First-principles data

- Nb-Fe-In compound NbFe<sub>2</sub>In (space group Fm-3m, #225), +1% isotropic strain within the (110) plane: DFT-HSE06 lowest zone-centre optic mode frequency (negative when imaginary) 179.9 cm-1
- CdZn4S2Te3 (space group R3m): DFT-HSE06 average volume per atom 26.4 A^3/atom
- zinc oxide ZnO (space group F-43m, #216), +1.5% axial strain in the [001] direction: TM calculated minimum vertical band gap 0.507 eV [experiment: unstrained ZnO (zinc blende, F-43m): band gap 3.27 eV]
- W-Ni compound WNi<sub>2</sub> (space group Immm, #71): DFT-PBEsol (remark: without LO-TO splitting) maximum zone-center phonon frequency (no LO-TO splitting) 269 cm-1
- rubidium potassium calcium hydride RbKCaH<sub>4</sub> (space group I4mm, #107): DFT (LDA) average volume per atom 18.3 A^3/atom
- nickel chromium fluoride NiCrF<sub>6</sub> (space group R-3, #148): r²SCAN+SOC largest on-site spin moment 1.938 Bohr magnetons, magnitude of the largest atomic orbital magnetic moment 0.089 Bohr magnetons
- indium tungsten oxide In<sub>6</sub>WO<sub>12</sub> (space group R-3, #148), under biaxial strain of +3% in the (0001) plane, other dimensions fixed: DFT-r2SCAN (remark: without LO-TO splitting) maximum zone-center phonon frequency (no LO-TO splitting) 785 cm-1
- lutetium tin carbide Lu<sub>3</sub>SnC (space group Pm-3m, #221): DFT-r2SCAN average DOS within approximately ±0.2 eV of the Fermi level 0.386 states/eV per atom, directionally averaged bare plasma frequency 3.449 eV, orientation-averaged ρλ product 20.47 10⁻¹⁶ Ω m²